Computed values

| compound | symmetry | case | theory | result |
|---|---|---|---|---|
| rhombohedral Y₃IrO₆ | R3̄ | Nᵢ defect | r2SCAN, against HSE06's band edges | acceptor ionisation energy (E_A − E_V) 0.75 eV; deepest defect transition level, from the nearer of the VBM and CBM 1.27 eV |
| hexagonal yttrium indate | P6₃cm | - | a search for surface states (r2SCAN) | calculated extent of unoccupied surface states into the band gap 0.00 eV; calculated extent of occupied surface states into the band gap 0.14 eV; calculated total extent of surface states into the band gap 0.14 eV |
| orthorhombic ordered Ga₂Te₂.₅S₀.₅ | Pmm2 | - | r2SCAN+rVV10 | D_calc 5.26 g cm⁻³; formation energy with respect to competing phases 26 meV atom⁻¹; energy of cohesion 3.21 eV atom⁻¹ |
| hexagonal SrAgP | P6₃/mmc | temperature: 300, doping: 20 | r2SCAN's bands with HSE06's correction to the gap (with spin-orbit coupling) | calculated band gap (+) or band overlap (−) with spin–orbit coupling 0.88 eV |